DFT results

With GGA-PBEsol, we obtain for a thin (010)-oriented layer of Y2PtGa2 (roughly 8 angstroms thick, using the ordered phase's crystallographic axes, outermost gallium atoms replaced by aluminum) a density of states within about 0.2 eV of the Fermi level of 0.848 states/eV per atom.

With PET-MAD-S 1.6+D3(BJ) (machine-learned potential), we obtain for BeZnTeSe (space group Pmc2_1, No. 26) a bulk modulus of 60 GPa.

Calculations on a (010)-oriented surface of orthorhombic-I HfO2 (space group Pbca, No. 61) (t_film = 10.0 Å) with HSE yield a surface energy of 1.94 J/m².

With HISS, we obtain for Sb6S2Se2Te5 (space group P-1) (remark: doubtful) a density of states within about 0.4 eV of the Fermi level of 0.018 states/eV per atom.

With GGA-PBEsol, we obtain for Au substituting for Zn in Cu3Zn (space group P63/mmc) (1 in 6) a substitution energy of 0.21 eV.

With PBEsol+DMFT, we obtain for the (100) surface of LaFeIrSi2 (space group I-4m2) (10.2 Å film) a largest lasting moment of a d shell in the paramagnet of 1.803 μB, a largest instantaneous moment of a d shell of 2.245 μB and a mass enhancement of the quasiparticles of 3.056.

With MS-PBEl, we obtain for carbon on the nitrogen site (C_{N}) (next to 4 Nb, 1 Ti and 1 Zr) in Zr2TiNbN4 (space group P4mm, No. 99) (substitution level 1/16) (remark: doubtful: it includes the strain energy of another functional's geometry) a substitution energy of 0.63 eV.

With GGA-PBEsol, we obtain for chromium on the iron site (Cr_{Fe}) in InFeF3 (space group Pm-3m, No. 221) (substitution level 1/7) a substitution energy of -0.90 eV.

With r²SCAN, we obtain for the (101) surface of rutile WO2 (space group P42/mnm) (9.4 Å film) a density of states within about 0.2 eV of the Fermi level of 0.149 states/eV per atom.

Calculations on Sr substituting for Ba in BaMgAu (space group P-6m2) (1 in 8) with HSE yield a density of states within about 0.4 eV of the Fermi level of 0.651 states/eV per atom.

Calculations on W4MoS6Te4 (space group Cm, No. 8) with PET-MAD-S 1.6+D3(BJ) (machine-learned potential) (remark: without LO-TO splitting) yield a top optical phonon of 399 cm⁻¹.

With GGA-PBEsol, we obtain for MgY2Ni (space group P4/mmm) an energy of formation of -0.23 eV per atom.

Calculations on zinc on the copper site (Zn_{Cu}) (site 1 of 4) in Cu9Sn2Sb (space group C2/m, No. 12) (substitution level 1/36) with PET-OMat-S (machine-learned potential) yield a substitution energy of 0.16 eV.

Calculations on the (11-20) surface of IrCo3Ni2 (space group P3m1) (5.1 Å film) with GGA-PBEsol yield a work function of 4.73 eV.

With HSE, we obtain for calcium on the sodium site (Ca_{Na}) (site 1 of 2) in Na3Mg2BiO6 (space group C2/m, No. 12) (substitution level 1/12) a theoretical gap between filled and empty levels of 0.000 eV.

With GGA-PBEsol, we obtain for a neutral yttrium-on-indium antisite (Y_{In}) (site 1 of 3) in YSc2In3N6 (space group Pmm2, No. 25) (24-atom supercell, elemental reference states) a defect formation energy of -3.99 eV.

Calculations on a sheet of SrS2O6 (space group R3) (2 layers) with PBEsol+D3(BJ) yield an ionization potential of 8.00 eV.

Calculations on a (11-20)-oriented surface of MgPtO3 (space group R3c, No. 161) (t_film = 5.2 Å) with GGA-PBEsol yield a work function of 6.06 eV.

Calculations on a (11-20)-oriented surface of MnFe2Ni (space group P3m1, No. 156) (t_film = 6.1 Å) with r²SCAN yield a net moment of 2.65 μB per atom.

With HSE, we obtain for magnesium on the gold site (Mg_{Au}) (next to 2 S) in BaAu2SiS3Se (space group P1, No. 1) (25% Mg substitution) a theoretical widest gap near the Fermi level of 1.299 eV and a theoretical gap between filled and empty levels of 0.000 eV.

Calculations on sodium on the nickel site (Na_{Ni}) in L12 Ni3Fe (space group Pm-3m, No. 221) (substitution level 1/24) with PET-OMat-S (machine-learned potential) yield a substitution energy of 2.70 eV.

Calculations on neutral hydrogen at an interstitial site (H_{i}) in WMo3Se7Te (space group Pm, No. 6) (supercell size: 24 atoms) with r2SCAN+D3(BJ) yield a largest shift of a host atom of 0.075 Å.

With HSE, we obtain for a (100)-oriented surface of CdZnS2 (space group P-4m2, No. 115) (t_film = 13.8 Å) a surface energy of 0.42 J/m².

Calculations on a neutral copper vacancy defect (Vac_{Cu}) (site 1 of 2) in Ti2IrPtCu2Al2 (space group P-4m2, No. 115) (32-atom supercell, elemental reference states) with GGA-PBEsol yield a defect formation energy of 0.33 eV.

Calculations on a (001)-oriented surface of HfTiGe (space group I4/mmm, No. 139) (t_film = 22.1 Å) with DFT-LDA yield a density of states within about 0.2 eV of the Fermi level of 0.957 states/eV per atom.

With MACE-MPA-0 (machine-learned potential), we obtain for a (110)-oriented surface of Ti2CrCo (space group P4/mmm, No. 123) (t_film = 6.3 Å) a surface energy of 2.04 J/m².

Calculations on a (100)-oriented surface of V5Ge (space group Cmmm, No. 65) (t_film = 10.3 Å) with HSE yield a theoretical band gap of 0.00 eV.

Calculations on a neutral Ti vacancy (site 2 of 2) in Ti3NbGe8 (space group C222) (24-atom cell) with r2SCAN+SOC yield a density of states within about 0.4 eV of the Fermi level of 0.394 states/eV per atom.

Calculations on a sheet of AgInP2Se6 (space group P-31c) (2 layers) with rVV10 yield a cleavage energy of 0.38 J/m².

With HSE, we obtain for MgZn5S5Se (space group R3m, No. 160) a theoretical widest gap near the Fermi level of 2.705 eV and a theoretical gap between filled and empty levels of 2.705 eV.

With HSE, we obtain for a (10-10)-oriented surface of wurtzite LiBr (t_film = 3.6 Å) a theoretical band gap of 6.37 eV. When bulk LiBr (NaCl structure, Fm-3m) is measured, the band gap is 7.6 eV.

With optB88-vdW, we obtain for TaSn3SSe7 (space group Pm, No. 6) an energy of formation of -0.47 eV per atom.